DFT-HSE06 run on ZnAs2(001) surface (space group P43212), 14.5 Å slab finished: mean distance to the nearest neighbour = 2.420 Å, distance between the film's outermost nuclei = 12.84 Å, shortest distance between two atoms = 2.399 Å
DFT-r2SCAN run on Cs2PdTe2(100) surface (space group Immm), 4.1 Å slab finished: mean distance to the nearest neighbour = 3.001 Å, distance between the film's outermost nuclei = 2.901 Å, shortest distance between two atoms = 2.473 Å
DFT-r2SCAN run on CuHfNS(11-20) surface (space group R-3m), 5.4 Å slab finished: mean distance to the nearest neighbour = 2.131 Å, distance between the film's outermost nuclei = 4.611 Å, shortest distance between two atoms = 2.049 Å
DFT-r2SCAN run on SrNi2Si2N(100) surface (space group I4/mmm), 7.6 Å slab finished: mean distance to the nearest neighbour = 2.033 Å, distance between the film's outermost nuclei = 5.934 Å, shortest distance between two atoms = 1.698 Å
DFT-r2SCAN run on ZrPt2Si2(100) surface (space group P4/nmm), 5.8 Å slab finished: mean distance to the nearest neighbour = 2.490 Å, distance between the film's outermost nuclei = 4.325 Å, shortest distance between two atoms = 2.357 Å
DFT-HSE06 run on Ga2S2Te(010) surface (space group Cc), 13.9 Å slab finished: mean distance to the nearest neighbour = 2.306 Å, distance between the film's outermost nuclei = 13.39 Å, shortest distance between two atoms = 2.071 Å
DFT-PBEsol run on Ta3Mo4, (001) film, about 11 Å thick ({100} on the underlying cubic axes), with Nb for the outermost Mo finished: mean distance to the nearest neighbour = 2.764 Å, height between the outermost atoms = 9.745 Å, distance from a replaced site to the nearest atom of the rest of the film = 2.803 Å
DFT-HSE06 run on K2OsO2Cl4(101) surface (space group I4/mmm), 21.7 Å slab finished: mean distance to the nearest neighbour = 2.289 Å, distance between the film's outermost nuclei = 19.79 Å, shortest distance between two atoms = 1.720 Å
DFT-r2SCAN run on Ir2S3(010) surface (space group Pbcn), 9.0 Å slab finished: mean distance to the nearest neighbour = 2.295 Å, distance between the film's outermost nuclei = 8.461 Å, shortest distance between two atoms = 2.244 Å
DFT-r2SCAN run on Fe2Ir (space group C2/m), (110) surface, 7.9 Å film finished: mean distance to the nearest neighbour = 2.483 Å, distance between the film's outermost nuclei = 7.213 Å, shortest distance between two atoms = 2.407 Å
DFT-r2SCAN run on Mg2NiAg (space group P4/mmm), (110) surface, 6.5 Å film finished: mean distance to the nearest neighbour = 2.624 Å, distance between the film's outermost nuclei = 4.496 Å, shortest distance between two atoms = 2.453 Å
DFT-HSE06 run on MgTi3O6(11-20) surface (space group R-3), 10.3 Å slab finished: mean distance to the nearest neighbour = 1.910 Å, distance between the film's outermost nuclei = 9.684 Å, shortest distance between two atoms = 1.710 Å